Simulation summary

AlTiTaO6 (space group #102); mBJ; effective mass of electrons: 2.20 m₀
K2Ti4O9 (space group C2/m), +1.2% uniaxial strain along [010]; DFT-HSE06; effective mass of electrons: 2.52 m₀
C10H15N3O8 (space group #1); revTPSS (remark: doubtful); effective mass of electrons: 4.61 m₀
TiTe3Se (space group #40); DFT-r2SCAN; B0: 32 GPa
SnSeTe (space group I212121); DFT-HSE06; average volume per atom: 37 Å³/atom
Hf2FeGe (space group #63); DFT-PBEsol; E_form: -0.5 eV/atom
Pb2HfTiO6 (space group P4/mmm), P4/mmm order with 33% unlike pairs; AM05 (remark: doubtful: it includes the strain energy of another functional's geometry); E − E(Fm-3m ordering): 13.51 meV/atom
BiSb2Te4 (space group R-3m); DFT (LDA) (remark: doubtful); average DOS within approximately ±0.2 eV of the Fermi level: 0.522 states/eV per atom
C7H7BrN2O (space group #2); DFT (LDA); computed smallest valence-to-conduction band gap at the same k-point: 2.325 eV
Sc4CSeS2 (space group #2), -2.4% isotropic strain within the (001) plane; DFT-r2SCAN; average volume per atom: 17 Å³/atom
MoAs2 (space group #36), +2% (001) biaxial strain, out-of-plane dimension fixed; DFT-PBEsol; average DOS within approximately ±0.2 eV of the Fermi level: 0.217 states/eV per atom; strain energy: 14.90 meV/atom; mean in-plane stress σ∥ (positive = tensile): 6.932 GPa
Co6Ga2Al (space group #12); HSEsol; computed band gap: 0.0 eV
La2Sn2O7 (space group Fd-3m), +3% uniaxial strain along [110], other dimensions held; HSEsol; computed smallest valence-to-conduction band gap at the same k-point: 4.026 eV; vs measured: unstrained La2Sn2O7 (cubic, Fd-3m): optical gap 3.93 eV (hydrothermal powder, 13 nm crystallites, from absorption edge, UV-vis diffuse reflectance)
CaLaAlSn (space group #38); DFT-HSE06; transverse wave speed cT in a polycrystalline solid: 2.641 km s⁻¹; Debye temperature ΘD from the average sound velocity: 279.9 K
RbCuC2 (space group #131); SevenNet-0 (machine-learned potential); VRH shear modulus G: 15.16 GPa; Hill Young's modulus EH: 38.94 GPa; elastic stiffness coefficient c11: 168.4 GPa; elastic stiffness coefficient c12: -1.41 GPa; elastic stiffness coefficient c13: 5.45 GPa; elastic stiffness coefficient c33: 20.81 GPa
Cr4AlN3 (space group #194); DFT-r2SCAN; average DOS within approximately ±0.4 eV of the Fermi level: 0.428 states/eV per atom; spin polarization near the Fermi level: 11.52 %; maximum site-projected spin moment: 2.837 Bohr magnetons
Sn2GeSi5 (space group #44); DFT-HSE06; E_form: 0.1 eV/atom
Sc4PtAu2Ga (space group #166); HSE12s; computed band gap: 0.0 eV
HfNbS4 (space group C2/m); TM; average DOS within approximately ±0.2 eV of the Fermi level: 0.419 states/eV per atom
Na2Bi2O2SSe (space group #8); vdW-DF-cx (remark: doubtful: it includes the strain energy of another functional's geometry); E_form: -1.0 eV/atom
CdSnSTe (space group P21/m); WC; average volume per atom: 25 Å³/atom
Ti3TaAl2C2 (space group #156); DFT-PBEsol; average volume per atom: 14 Å³/atom
LiMgFeO3 (space group #44), uniaxially strained by -0.75% along [001]; DFT-PBEsol (remark: doubtful: it relaxed to a cell whose proportions differ from the given one's by over 8%); effective mass of electrons: 2.61 m₀
C5H5BO4 (space group #14), -1.2% isotropic strain within the (001) plane; TM; computed smallest valence-to-conduction band gap at the same k-point: 2.603 eV